First-principles data

r2SCAN meta-GGA run on ilmenite-type cadmium metatitanate(10-11) surface, 17.4 Å thick film finished: surface energy = 1.20 J/m2
PET-OMat-S (machine-learned potential) run on Ge4Si3C (Cm), (010) surface, 3.8 Å film finished: surface energy = 0.67 J/m2
PBE+D2 run on Al2AsSb(11-20) surface (P3m1), 10.4 Å thick film (remark: doubtful: it includes the strain energy of another functional's geometry) finished: surface energy = 0.66 J/m2
DFT (PBEsol) run on CdSnSbBi (R3m), (11-20) surface, 9.4 Å film finished: surface energy = 0.40 J/m2
PBE+D3(BJ) run on GaAlO3(11-20) surface (R-3), 7.4 Å thick film (remark: doubtful: it includes the strain energy of another functional's geometry) finished: surface energy = 1.94 J/m2
DFT (PBE) run on MgZnF4(100) surface (P-421m), 7.1 Å thick film finished: surface energy = 0.53 J/m2
DFT (PBEsol) run on beta-trisilicon tetranitride(0001) surface, 7.3 Å thick film finished: surface energy = 2.92 J/m2; vs measured: Si3N4 (phase not stated): mean surface energy = 1.8 J/m² (powder, clean, not oxidised)
SevenNet-0 (machine-learned potential) run on hcp Ni (P63/mmc), (0001) surface, 8.2 Å film finished: surface energy = 1.69 J/m2; vs measured: Ni (Fm-3m): mean surface energy = 1.82 J/m²
LDA (VWN) run on Hf2MnCo(110) surface (P4/mmm), 8.8 Å thick film (remark: doubtful: it includes the strain energy of another functional's geometry) finished: surface energy = 2.55 J/m2
SevenNet-l3i5 (machine-learned potential) run on IrCuAl2(110) surface (Cmme), 8.7 Å thick film finished: surface energy = 1.26 J/m2
DFT (PBE) run on TaV(100) surface (Cmmm), 8.0 Å thick film finished: surface energy = 2.37 J/m2
DFT (PBE) run on RuNi3 (Pmmn), (100) surface, 4.1 Å film (remark: doubtful: it includes the strain energy of another functional's geometry) finished: surface energy = 2.22 J/m2
DFT (PBEsol) run on wurtzite-derived zinc silicon nitride(100) surface, 7.9 Å thick film finished: surface energy = 2.05 J/m2
DFT-LDA run on CoNiGe2(010) surface (Pmc21), 5.9 Å thick film (remark: doubtful: it includes the strain energy of another functional's geometry) finished: surface energy = 2.26 J/m2
DFT (PBE) run on MnP-type NiSi (Pnma), (100) surface, 7.6 Å film finished: surface energy = 2.13 J/m2
DFT (PBEsol) run on monoclinic digallium trisulfide(010) surface (Cc), 12.8 Å thick film finished: surface energy = 0.52 J/m2
r2SCAN meta-GGA run on MnNiAlSi (F-43m), (110) surface, 8.0 Å film (remark: doubtful: it includes the strain energy of another functional's geometry) finished: surface energy = 1.10 J/m2
DFT-LDA run on In2AlP3 (I-4m2), (100) surface, 8.1 Å film (remark: doubtful: it includes the strain energy of another functional's geometry) finished: surface energy = 0.86 J/m2
DFT (PBE) run on IrNiGeSi (Pmn21), (100) surface, 7.1 Å film finished: surface energy = 1.74 J/m2
PW91 run on MoSiC2(11-20) surface (P3m1), 9.4 Å thick film (remark: doubtful: it includes the strain energy of another functional's geometry) finished: surface energy = 1.89 J/m2
r2SCAN+rVV10 run on B2 MgSc(110) surface (Pm-3m), 10.1 Å thick film finished: surface energy = 1.27 J/m2
DFT-LDA run on NaLaCd4P4(100) surface (P2/m), 14.0 Å thick film (remark: doubtful: it includes the strain energy of another functional's geometry) finished: surface energy = 0.64 J/m2
DFT-LDA run on GeSiO4(100) surface (P21), 4.3 Å thick film (remark: doubtful: it includes the strain energy of another functional's geometry) finished: surface energy = 0.54 J/m2
DFT (PBEsol) run on LiScS2(11-20) surface (P-6m2), 13.0 Å thick film finished: surface energy = 0.42 J/m2